First-principles data

compound  case  functional  remark  result
bare W(110) surface  reaction Hf(OiPr)4 → Hf(OiPr)3* + OiPr* (Hf(OiPr)4 = tetraisopropoxohafnium) at a full inhibitor layer of aniline (bound by aniline → C6H6N* + ½ H2; 2.7 per nm²), less one molecule per cell,, 1.48 nm² cell, gas at 10 Pa  transition-state theory on r2SCAN+rVV10  not checked against measurements; a lower path may exist; an unconfirmed saddle; with estimated vibrations  Arrhenius activation energy at 250 °C, relative to the adsorbed state 0.17 eV; log10 of the attempt frequency for reaction from the adsorbed state in s⁻¹ at 250 °C 13.1; log10[k(250 °C)/s⁻¹] for the adsorbed precursor state reacting 11.4; log10(k_−1/s⁻¹) for the reverse step at 250 °C 12.1; lg(rf / s⁻¹) per site, reverse reaction excluded, T = 250 °C 4.1
Si(100)-(2×1), with one NH2 and one H on each dimer, and every NH2 on the same side of the row  reaction N-H* + Hf(NEtMe)4 → N-Hf(NEtMe)3* + HNEtMe (Hf(NEtMe)4 = tetrakis(ethylmethylamido)hafnium), 1.18 nm² cell, gas at 10 Pa  transition-state theory on ωB97M-V//r2SCAN+rVV10  r2SCAN+rVV10 missed its lab check on sticking probabilities; crowded by its periodic images  Arrhenius activation energy at 250 °C, relative to the adsorbed state 0.31 eV; log10[k(250 °C)/s⁻¹] for the adsorbed precursor state reacting 9.2; log10(k_−1/s⁻¹) for the reverse step at 250 °C 7.3; decadic logarithm of the reaction probability per incident molecule at 250 °C -2.2
amorphous HfO2 surface with an OH density of 6.7 nm⁻²  reaction O-H* + ZnEt2 → O-ZnEt* + C2H6 (ZnEt2 = diethylzinc) at a full inhibitor layer of aniline (bound by aniline + OH* → C6H6N* + H2O; 4.2 per nm²), 1.19 nm² cell, gas at 10 Pa  transition-state theory on ωB97M-V//r2SCAN+rVV10  not checked against measurements; one patch of a glass that a learned potential made; with estimated vibrations  Arrhenius activation energy at 250 °C, relative to the adsorbed state 1.36 eV; log10[k(250 °C)/s⁻¹] for the adsorbed precursor state reacting -2.0; log10(k_−1/s⁻¹) for the reverse step at 250 °C -7.3; decadic logarithm of the reaction probability per incident molecule at 250 °C -13.6
amorphous SiO2 surface with an OH density of 4.1 nm⁻²  reaction O-H* + RuCpEt(CO)2 → O-Ru(C5H5)(CO)2* + C2H6 (RuCpEt(CO)2 = dicarbonyl(cyclopentadienyl)(ethyl)ruthenium) at a full inhibitor layer of bis(dimethylamino)dimethylsilane (bound by SiMe2(NMe2)2 + H* → SiC4H12N* + C2H7N; 2.1 per nm²), less one molecule per cell,, 1.45 nm² cell, gas at 10 Pa  transition-state theory on ωB97M-V//r2SCAN+rVV10  not checked against measurements; one patch of a glass that a learned potential made; the reference layer relaxed to a lower form; the slab has a lower form; with estimated vibrations  Arrhenius activation energy at 250 °C, relative to the adsorbed state 1.73 eV; log10[k(250 °C)/s⁻¹] for the adsorbed precursor state reacting -3.8; log10(k_−1/s⁻¹) for the reverse step at 250 °C -5.7; Ea for desorption of the gaseous product (Arrhenius, 250 °C) 0.14 eV; common logarithm of k_des in s⁻¹ for the volatile product at 250 °C 12.6; decadic logarithm of the reaction probability per incident molecule at 250 °C -14.8
(2×1) oxygen-covered Mo(110) surface (½ ML in threefold sites)  reaction Ru(tmm)(CO)3 → Ru(CO)3* + tmm* (Ru(tmm)(CO)3 = tricarbonyl(trimethylenemethane)ruthenium), 1.12 nm² cell, gas at 10 Pa  transition-state theory on rev-vdW-DF2//r2SCAN+rVV10  this method missed its lab check on sticking probabilities; a lower, reacted state exists; crowded by its periodic images; with estimated vibrations  Arrhenius activation energy at 250 °C, relative to the adsorbed state 0.52 eV; log10[k(250 °C)/s⁻¹] for the adsorbed precursor state reacting 8.8; log10(k_−1/s⁻¹) for the reverse step at 250 °C 7.9; lg(rf / s⁻¹) per site, reverse reaction excluded, T = 250 °C 0.2
hydroxylated monoclinic ZrO2(-111), with 4.5 bridging OH per nm², carrying the product of O-H* + MoCp2H2 → O-MoH2(C5H5)* + CpH  reaction MoH2(C5H5)* + H2 → MoH3(C5H5)* + H* (with that H on an atom that held the fragment), 1.33 nm² cell, gas at 10 Pa  transition-state theory on HSE06-D3(BJ)//r2SCAN+rVV10  not checked against measurements; a higher saddle may lie on the way; an unconfirmed saddle; from a constrained structure, not a true saddle  Arrhenius activation energy at 250 °C, relative to the adsorbed state 0.51 eV; log10[k(250 °C)/s⁻¹] for the adsorbed precursor state reacting 6.2; log10(k_−1/s⁻¹) for the reverse step at 250 °C 2.0; lg(rf / s⁻¹) per site, reverse reaction excluded, T = 250 °C -1.5
clean TiN(100) surface  reaction [C4H9S]* + MoO2Cl2 → Cl* + [C4H9S]MoO2Cl at a full inhibitor layer of butanethiol (bound by BuSH → C4H9S* + ½ H2; 5.6 per nm²), 1.78 nm² cell, gas at 10 Pa  transition-state theory on rev-vdW-DF2//r2SCAN+rVV10  not checked against measurements; from a constrained structure, not a true saddle; the reference layer relaxed to a lower form; the top may be a constrained point on the way into the layer; with estimated vibrations  Arrhenius activation energy at 400 °C, relative to the adsorbed state 1.66 eV; log10[k(400 °C)/s⁻¹] for the adsorbed precursor state reacting -0.3; decadic logarithm of the reaction probability per incident molecule at 400 °C -15.4
bare Cu(100) surface  reaction HfCp(NMe2)3 → C11H22HfN3* + H* (by C-H scission; HfCp(NMe2)3 = (cyclopentadienyl)tris(dimethylamido)hafnium), 1.01 nm² cell, gas at 10 Pa  transition-state theory on optB88-vdW//r2SCAN+rVV10  r2SCAN+rVV10 missed its lab check on sticking probabilities; crowded by its periodic images; the adsorbed molecule has a nearly broken bond  Arrhenius activation energy at 250 °C, relative to the adsorbed state 1.17 eV; log10[k(250 °C)/s⁻¹] for the adsorbed precursor state reacting -0.9
amorphous MoO3 with 4.1 OH per nm² (a model of molybdenum's native oxide)  reaction O-H* + Hf(MeCp)2Me2 → O-Hf(MeCp)2Me* + CH4 (Hf(MeCp)2Me2 = dimethylbis(methylcyclopentadienyl)hafnium), 1.46 nm² cell, gas at 10 Pa  transition-state theory on r2SCAN+rVV10  this method missed its lab check on sticking probabilities; from a constrained structure, not a true saddle; one patch of a glass that a learned potential made; with estimated vibrations  Arrhenius activation energy at 250 °C, relative to the adsorbed state 0.42 eV; log10 of the attempt frequency for reaction from the adsorbed state in s⁻¹ at 250 °C 12.0; log10[k(250 °C)/s⁻¹] for the adsorbed precursor state reacting 7.9; decadic logarithm of the reaction probability per incident molecule at 250 °C -1.2
Cu2O(100) with 5.6 bridging OH/nm² (model of native copper oxide)  reaction O-H* + MoO2(acac)2 → O-MoO2(acac)* + Hacac (MoO2(acac)2 = bis(acetylacetonato)dioxomolybdenum), 1.43 nm² cell, gas at 10 Pa  transition-state theory on HSE06-D3(BJ)//r2SCAN+rVV10  r2SCAN+rVV10 missed its lab check on sticking probabilities; a lower path may exist; crowded by its periodic images; its electronic state is in doubt; the saddle covers only part of the step  Arrhenius activation energy at 250 °C, relative to the adsorbed state 0.30 eV; log10[k(250 °C)/s⁻¹] for the adsorbed precursor state reacting 10.0
bare Ru(0001) surface  reaction SiH2(NEt2)2 → SiH(NEt2)2* + H* (SiH2(NEt2)2 = bis(diethylamino)silane) at a full inhibitor layer of butanethiol (bound by BuSH → C4H9S* + ½ H2; 5.7 per nm²), less one molecule per cell,, 1.57 nm² cell, gas at 10 Pa  transition-state theory on rev-vdW-DF2//r2SCAN+rVV10  not checked against measurements; an unconfirmed saddle; with estimated vibrations  Arrhenius activation energy at 250 °C, relative to the adsorbed state 1.38 eV; log10[k(250 °C)/s⁻¹] for the adsorbed precursor state reacting -1.9; log10(k_−1/s⁻¹) for the reverse step at 250 °C 10.7; decadic logarithm of the reaction probability per incident molecule at 250 °C -16.2
amorphous Si3N4 with 4.3 NH2 and 4.3 NH per nm²  reaction N-H* + Si(NCO)4 → N-Si(NCO)3* + HNCO, 1.16 nm² cell, gas at 10 Pa  transition-state theory on HSE06-D3(BJ)//r2SCAN+rVV10  r2SCAN+rVV10 missed its lab check on sticking probabilities; its edge-sharing tetrahedra may be unusually reactive; one patch of a glass that a learned potential made; the slab has a lower form  Arrhenius activation energy at 250 °C, relative to the adsorbed state 0.41 eV; log10[k(250 °C)/s⁻¹] for the adsorbed precursor state reacting 7.2; log10(k_−1/s⁻¹) for the reverse step at 250 °C 2.4; decadic logarithm of the reaction probability per incident molecule at 250 °C -2.8
amorphous Al2O3 with 7.2 OH per nm², carrying the product of O-H* + Ru(EtCp)(NC4H4) → O-Ru(EtCp)* + pyrrole  reaction Ru(EtCp)* + H2 → RuH(EtCp)* + H* (with that H on an atom that held the fragment), 1.11 nm² cell, gas at 10 Pa  transition-state theory on HSE06-D3(BJ)//r2SCAN+rVV10  not checked against measurements; one patch of a glass that a learned potential made; the precursor's own reaction is doubtful; the reference surface relaxed to a lower form; the slab has a lower form  Arrhenius activation energy at 250 °C, relative to the adsorbed state 1.00 eV; log10[k(250 °C)/s⁻¹] for the adsorbed precursor state reacting 3.5; log10(k_−1/s⁻¹) for the reverse step at 250 °C 12.8; lg(rf / s⁻¹) per site, reverse reaction excluded, T = 250 °C -5.0